{"formula": "Sn8Ge3Si5", "sg": "Pm", "xc": "DFT-PBEsol", "mean atomic volume [Å3/atom]": 27.2}